Computed values

1. S + V system (two neutral atoms in free space), lowest of the calculated electronic states: scalar-relativistic r²SCAN excitation energy from the lowest to the next electron configuration found at 0.2 Å 0.09 eV, excitation energy from the lowest to the next electron configuration found at 0.25 Å 0.13 eV, excitation energy from the lowest to the next electron configuration found at 0.45 Å 0.26 eV, excitation energy from the lowest to the next electron configuration found at 0.5 Å 0.70 eV, excitation energy from the lowest to the next electron configuration found at 0.7 Å 0.38 eV, excitation energy from the lowest to the next electron configuration found at 0.8 Å 0.32 eV
2. an isolated pair of neutral Mo and Os atoms, lowest electronic state found: scalar-relativistic r²SCAN excitation energy from the lowest to the next electron configuration found at 0.35 Å 0.63 eV, excitation energy from the lowest to the next electron configuration found at 0.4 Å 0.24 eV, excitation energy from the lowest to the next electron configuration found at 0.45 Å 0.37 eV, excitation energy from the lowest to the next electron configuration found at 0.5 Å 0.32 eV, excitation energy from the lowest to the next electron configuration found at 0.6 Å 0.09 eV, excitation energy from the lowest to the next electron configuration found at 0.7 Å 0.56 eV
3. an isolated pair of neutral Y and Sb atoms, lowest electronic state found: scalar-relativistic r²SCAN excitation energy from the lowest to the next electron configuration found at 0.8 Å 0.82 eV, excitation energy from the lowest to the next electron configuration found at 0.9 Å 0.80 eV, excitation energy from the lowest to the next electron configuration found at 1 Å 0.78 eV, excitation energy from the lowest to the next electron configuration found at 1.1 Å 0.74 eV, excitation energy from the lowest to the next electron configuration found at 1.2 Å 0.67 eV, excitation energy from the lowest to the next electron configuration found at 1.3 Å 0.06 eV
4. Ca + I system (two neutral atoms in free space), lowest of the calculated electronic states: scalar-relativistic r²SCAN excitation energy from the lowest to the next electron configuration found at 0.3 Å 0.99 eV, excitation energy from the lowest to the next electron configuration found at 0.8 Å 0.27 eV, excitation energy from the lowest to the next electron configuration found at 1 Å 0.73 eV, excitation energy from the lowest to the next electron configuration found at 1.1 Å 0.37 eV, excitation energy from the lowest to the next electron configuration found at 1.2 Å 0.77 eV, excitation energy from the lowest to the next electron configuration found at 1.3 Å 0.04 eV
5. Pd + Re system (two neutral atoms in free space), lowest of the calculated electronic states: scalar-relativistic r²SCAN excitation energy from the lowest to the next electron configuration found at 1.6 Å 0.01 eV, excitation energy from the lowest to the next electron configuration found at 1.8 Å 0.74 eV
6. Cu + Ru system (two neutral atoms in free space), lowest of the calculated electronic states: scalar-relativistic r²SCAN excitation energy from the lowest to the next electron configuration found at 0.6 Å 0.19 eV, excitation energy from the lowest to the next electron configuration found at 0.7 Å 0.18 eV, excitation energy from the lowest to the next electron configuration found at 0.8 Å 0.12 eV, excitation energy from the lowest to the next electron configuration found at 0.9 Å 0.14 eV, excitation energy from the lowest to the next electron configuration found at 1 Å 0.30 eV, excitation energy from the lowest to the next electron configuration found at 1.1 Å 0.51 eV
7. an isolated pair of neutral Zr and Ba atoms, lowest electronic state found: scalar-relativistic r²SCAN excitation energy from the lowest to the next electron configuration found at 2 Å 0.19 eV, excitation energy from the lowest to the next electron configuration found at 2.2 Å 0.05 eV, excitation energy from the lowest to the next electron configuration found at 2.4 Å 0.03 eV, excitation energy from the lowest to the next electron configuration found at 2.6 Å 0.09 eV
8. Ge + Rh system (two neutral atoms in free space), lowest of the calculated electronic states: scalar-relativistic r²SCAN excitation energy from the lowest to the next electron configuration found at 0.5 Å 0.63 eV, excitation energy from the lowest to the next electron configuration found at 0.6 Å 0.86 eV, excitation energy from the lowest to the next electron configuration found at 0.7 Å 0.74 eV, excitation energy from the lowest to the next electron configuration found at 0.8 Å 0.06 eV, excitation energy from the lowest to the next electron configuration found at 0.9 Å 0.39 eV, excitation energy from the lowest to the next electron configuration found at 1 Å 0.15 eV
9. S + Zr system (two neutral atoms in free space), lowest of the calculated electronic states: scalar-relativistic r²SCAN excitation energy from the lowest to the next electron configuration found at 1.6 Å 0.22 eV, excitation energy from the lowest to the next electron configuration found at 1.8 Å 0.36 eV, excitation energy from the lowest to the next electron configuration found at 2 Å 0.58 eV
10. Be + Ni system (two neutral atoms in free space), lowest of the calculated electronic states: scalar-relativistic r²SCAN excitation energy from the lowest to the next electron configuration found at 1.5 Å 0.88 eV, excitation energy from the lowest to the next electron configuration found at 1.6 Å 0.49 eV
11. Na + Ir system (two neutral atoms in free space), lowest of the calculated electronic states: scalar-relativistic r²SCAN excitation energy from the lowest to the next electron configuration found at 0.6 Å 0.53 eV, excitation energy from the lowest to the next electron configuration found at 0.7 Å 0.60 eV, excitation energy from the lowest to the next electron configuration found at 0.8 Å 0.70 eV, excitation energy from the lowest to the next electron configuration found at 0.9 Å 0.16 eV, excitation energy from the lowest to the next electron configuration found at 1.5 Å 0.37 eV, excitation energy from the lowest to the next electron configuration found at 1.6 Å 0.46 eV
12. He + Na system (two neutral atoms in free space), lowest of the calculated electronic states: scalar-relativistic r²SCAN excitation energy from the lowest to the next electron configuration found at 0.45 Å 0.78 eV, excitation energy from the lowest to the next electron configuration found at 0.5 Å 0.87 eV
13. Na + W system (two neutral atoms in free space), lowest of the calculated electronic states: scalar-relativistic r²SCAN excitation energy from the lowest to the next electron configuration found at 0.9 Å 0.18 eV, excitation energy from the lowest to the next electron configuration found at 1 Å 0.17 eV, excitation energy from the lowest to the next electron configuration found at 1.1 Å 0.26 eV, excitation energy from the lowest to the next electron configuration found at 1.2 Å 0.91 eV, excitation energy from the lowest to the next electron configuration found at 1.3 Å 0.46 eV, excitation energy from the lowest to the next electron configuration found at 1.4 Å 0.05 eV
14. N + Pt system (two neutral atoms in free space), lowest of the calculated electronic states: scalar-relativistic r²SCAN excitation energy from the lowest to the next electron configuration found at 0.35 Å 0.54 eV, excitation energy from the lowest to the next electron configuration found at 0.45 Å 0.50 eV, excitation energy from the lowest to the next electron configuration found at 0.6 Å 0.25 eV, excitation energy from the lowest to the next electron configuration found at 1.5 Å 0.98 eV
15. Cs + Pt system (two neutral atoms in free space), lowest of the calculated electronic states: scalar-relativistic r²SCAN excitation energy from the lowest to the next electron configuration found at 0.4 Å 0.38 eV, excitation energy from the lowest to the next electron configuration found at 0.45 Å 0.34 eV, excitation energy from the lowest to the next electron configuration found at 0.5 Å 0.70 eV, excitation energy from the lowest to the next electron configuration found at 0.6 Å 0.02 eV, excitation energy from the lowest to the next electron configuration found at 0.8 Å 0.32 eV, excitation energy from the lowest to the next electron configuration found at 0.9 Å 0.49 eV
16. Mn + In system (two neutral atoms in free space), lowest of the calculated electronic states: scalar-relativistic r²SCAN excitation energy from the lowest to the next electron configuration found at 0.9 Å 0.45 eV, excitation energy from the lowest to the next electron configuration found at 1 Å 0.14 eV, excitation energy from the lowest to the next electron configuration found at 1.1 Å 0.32 eV, excitation energy from the lowest to the next electron configuration found at 1.2 Å 0.23 eV, excitation energy from the lowest to the next electron configuration found at 1.3 Å 0.48 eV, excitation energy from the lowest to the next electron configuration found at 1.4 Å 0.13 eV